Computed values

With DFT (r2SCAN), we obtain for a Sc dopant on a Mg site in MgO (Fm-3m, #225) (ground-state structure at each charge state q) (remark: the supercell may bias an open shell's anisotropy; not checked against measurements) a P_min (q = 0), lowest principal value of the elastic dipole tensor P_ij (P > 0 for expansion) of 4.7 eV, a P_2 (q = 0), elastic dipole tensor eigenvalue with P_1 ≤ P_2 ≤ P_3 (positive for expansion) of 7.6 eV and a largest principal value of the elastic dipole tensor in charge state 0 (positive for lattice expansion) of 7.6 eV. With rev-vdW-DF2, we obtain for SiH3SiH2 adsorbed on Sc/Si-terminated ScSi(010) (axes c < a < b) a smallest bond length between Si of the adsorbate and Sc of the surface of 2.83 Å, a smallest bond length between H of the adsorbate and Sc of the surface of 2.10 Å, a longest Si-H bond length in the adsorbate of 1.57 Å and a d(Si–Si) in the adsorbate of 2.36 Å. With scalar-relativistic LDA, we obtain for an isolated pair of neutral F and Nb atoms (lowest electronic state found, relative to the separate atoms) (remark: not checked against measurements) an interatomic potential at 0.2 Å of 7059.6 eV, an interatomic potential at 0.25 Å of 4423.2 eV, an interatomic potential at 0.3 Å of 2886.1 eV, an interatomic potential at 0.35 Å of 1958.8 eV, an interatomic potential at 0.4 Å of 1380.6 eV and an interatomic potential at 0.45 Å of 1005.1 eV. With optB88-vdW//rev-vdW-DF2, we obtain for CCHCCHCHCC(ads) → CCHCHCCHC(ads) + C(ads) on Ru(0001) (remark: not checked against measurements) a ΔE_r (each adsorbed species calculated separately) of -0.67 eV. With r2SCAN+rVV10, we obtain for a free-standing ZrO2 slab (parent phase: polar orthorhombic Pca21, orientation: (111), cation layers: 5) (1 adsorbed H2O per face in a 46 Å² cell, negative face given 1 H⁺ taken from the positive face, polar direction c) (remark: not checked against measurements) an effective CN in cation plane 1, counted from the surface toward which the polarization points of 6.0, an effective CN in cation plane 2, counted from the surface toward which the polarization points of 6.7, an effective CN in cation plane 3, counted from the surface toward which the polarization points of 6.8, an effective CN in cation plane 4, counted from the surface toward which the polarization points of 6.6 and an effective CN in cation plane 5, counted from the surface toward which the polarization points of 6.3. With HSE06 on r2SCAN geometries, we obtain for a Zn atom (bonded to 5 O; 3.55 Å from the defect) at interstitial H (charge -1; as H on metal; nearest metals In at 1.8 Å, Zn at 1.9 Å, Zn at 1.9 Å, Zn at 2.3 Å and Ga at 3.2 Å) in amorphous In-Ga-Zn-O (In:Ga:Zn = 2:1:1) (remark: such values missed their lab check; a learned potential made the glass; usually not the lowest form at this charge) a C_Q(⁶⁷Zn) of -25.3 MHz. Calculations on a Zn atom (with a share of the trapped electrons; neighbours O at 2.02, 2.05 and 2.08 Å; nearest metal Ga at 2.50 Å; 1.48 Å from the defect) at an O vacancy (charge 0; the missing O was bonded to 1 Ga and 2 Zn; nearest metals Ga at 1.5 Å, Zn at 1.5 Å, Zn at 2.2 Å, Ga at 3.2 Å and Ga at 3.6 Å) in amorphous-phase InGaZnO4 with LAK ΔSCF on r2SCAN geometries (remark: not checked against measurements; a learned potential made the glass) yield an E_B(Zn 2p) − ⟨E_B(Zn 2p, defect-free film)⟩ of 0.03 eV. Calculations on gaseous RuBr2⁺ (quartet, cation of: ruthenium dibromide) with ωB97X-D3(BJ) (remark: a ground state's spin is unsure) yield a Hirshfeld charge of the ruthenium atom of 0.73 e, a Hirshfeld charge per Br atom of 0.13 e, a Hirshfeld spin density on Ru of 2.44 and a Hirshfeld spin population ρ_spin of each Br of 0.28. With HSE06 at r2SCAN's lattice, we obtain for As on Si's site next to interstitial N in diamond cubic Si (Fd-3m) (charge 0, Cs symmetry) a mean bond length d_N–Si from the defect N to its 2 nearest Si atoms (64-atom host supercell, 1×1×1 k-mesh) of 1.715 Å. With RPA on r2SCAN's orbitals, we obtain for an excess Al atom in non-crystalline Al3O3N (q = +3 e, averaged over the simulation cells) (remark: not checked against measurements; a learned potential made the glass; a lower path may be missing; from 1 of 2 cells) a shift relative to r2SCAN in the migration barrier over 10 Å from the lowest site of 0.13 eV. Calculations on ZrO2 in the polar orthorhombic Pca2_1 structure with Al replacing 6.25% and Ce replacing 3.12% of the cations, charge-balanced by vacancies on 1.56% of the O sites (zero stress, single Zr29Al2CeO63 SQS, homogeneous polarization switching via Pbcm, O ions crossing the cation planes) with DFT (PBEsol) (remark: not checked against measurements) yield a ferroelectric switching barrier of 134.7 meV per formula unit, an end-point energy difference of the switching path (final minus initial) at fixed dopant arrangement of 22.1 meV per formula unit and a P_sp (half the switching charge along c) of 76.8 μC/cm². With transition-state theory on ωB97M-V//r2SCAN+rVV10, we obtain for the reaction Ru(dmbd)(CO)3 → RuC9H10O3(NH2)* (in which the surface's Si-N bond parts, with what it took from the surface in brackets; Ru(dmbd)(CO)3 = tricarbonyl(2,3-dimethylbutadiene)ruthenium) at a full inhibitor layer of acetylacetone (enol) (bound by Hacac + NH2* → C5H7O2* + NH3; 3.4 per nm²), less one molecule per cell, on amorphous Si3N4 surface with 4.3 NH2 nm⁻² and 4.3 NH nm⁻² (1.16 nm² supercell, gas pressure 10 Pa) (remark: not checked against measurements; its edge-sharing tetrahedra may be unusually reactive; one patch of a glass that a learned potential made; the slab has a lower form; with estimated vibrations) a log10 of the surface reaction rate constant relative to the adsorbed state, k in s⁻¹, T = 250 °C of -6.8. Calculations on a surface W atom (bonded to H and 10 W; level with the adsorbate-free surface's top heavy atom; one of 2 alike) beside reacted PhSH (split into C6H5S (on W) and H (on W)) on bare W(110) surface (0.88 nm⁻² coverage) with RPBE ΔSCF on r2SCAN+rVV10 geometries (remark: its lab check passed, but had no case like this; other products may be lower) yield a W 4f7/2 binding energy (referenced to the Fermi level, calibrated to one measured line) of 31.17 eV and a W 4f7/2 BE shift from the substrate signal of -0.22 eV. With HSE06 ΔSCF on r2SCAN geometries, we obtain for the As–C complex (As(Si)–C(Si)) in quartz (SiO2) (P3221, #154) (charge +1, atom: O with 1 As at 1.62 Å, 1.6 Å from the defect) (remark: such values missed their lab check) an O 1s core-level shift (CLS) referenced to the ideal bulk crystal of -0.62 eV. Calculations on the reaction O-H* + Hf(MeCp)2Me2 → O-Hf(MeCp)2Me* + CH4 (Hf(MeCp)2Me2 = dimethylbis(methylcyclopentadienyl)hafnium) on amorphous TiO2 with 4.1 OH per nm² (1.46 nm² cell) with ωB97M-V//r2SCAN+rVV10 (remark: r2SCAN+rVV10 missed its lab check on barriers; one patch of a glass that a learned potential made) yield an E_a from the adsorbed state of 0.46 eV and a ΔE‡ relative to the separated reactants of -0.85 eV. With RPBE on rescaled rev-vdW-DF2 geometries, we obtain for Al(111) with one Al atom 2.4 Å below the surface replaced by Pt (remark: the same calculation in rev-vdW-DF2 missed its lab check on pure metals) a formation energy of substitutional Pt on the Al site (referenced to the elemental solids) of -1.78 eV. Calculations on the wet-etch step in which aqueous NH2OH, reacting through its O, breaks the Si-O bond of Si(OH)2F-OSiH3 (cluster model for SiO2) (explicit solvation by 3 further H2O, 1 mol dm⁻³ etchant, by an associative mechanism) with ωB97M-V/SMD//B3LYP-D4 (remark: this method missed its lab check) yield an electronic energy of the product complex relative to the isolated reactants of -54.1 kJ mol⁻¹. With a collision-limit estimate on CCSD(T)//PBE0-D3(BJ), we obtain for the gas-phase reaction Ga(OSiMe3)3 → Ga(OSiMe3)2 + OSiMe3 (remark: not checked against measurements) a log10 of the upper limit to the high-pressure-limit rate constant (s⁻¹) at 200 °C of -30.1, a log10 of the upper limit to the high-pressure-limit rate constant (s⁻¹) at 300 °C of -21.1 and a log10 of the upper limit to the high-pressure-limit rate constant (s⁻¹) at 400 °C of -14.8. Calculations on wurtzite AlN with 8.33% Zn and 8.33% Si on the cation sublattice ((0001) film, biaxial strain ε = +1%, one quasi-random cation arrangement in an Al40Zn4Si4N48 cell) with HSE06 on r2SCAN+rVV10 geometries (remark: this method missed its lab check) yield a theoretical electronic band gap (counting any defect levels) of 4.54 eV. With DD-r2SCAN, we obtain for a Sc dopant on a Hf site in monoclinic HfO2 (P21/c, #14) (spin state with total moment 1 μB for defect charge 0 and 0 μB for defect charge -1) (remark: the same atoms are lower as another defect; such values missed their lab check) a vertical emission energy for radiative electron capture at charge state 0 of 4.14 eV. Calculations on the etch reaction LaCl3(s) + CH3COOH(g) → LaCl2(CH3COO)(g) + HCl(g) of LaCl3 (bulk) (P63/m) with HSE06-D3(BJ)//r2SCAN+rVV10 (remark: only r2SCAN+rVV10 has a lab check's verdict) yield a net reaction energy per atom removed of 3.38 eV. Calculations on surface decomposition of SiHCl* to SiCl* + H* on the Si termination of tetragonal-phase MoSi2(112) with rev-vdW-DF2 (remark: this method missed its lab check; the barrier may be too low, as DFT didn't follow the whole path) yield a forward barrier E_a,fwd, referenced to the adsorbed reactant of 0.60 eV. With ωB97M(2)//PBE0-D3(BJ), we obtain for the gas-phase reaction Al(CH3CH(CH2)CH3)2F → Al(CH3CH(CH2)CH3)(CH3)F + CH3CHCH2 (remark: the same calculation in ωB97M-V missed its lab check on main-group barriers) a ΔH‡(298 K), single step of 157.2 kJ mol⁻¹. With RPBE//rev-vdW-DF2, we obtain for N(CH3)2(a) → CH3NCH2(a) + H(a) on the Al-terminated (110) face of Al3Ta (remark: not checked against measurements) a ΔE_r (each adsorbed species calculated separately) of 1.18 eV.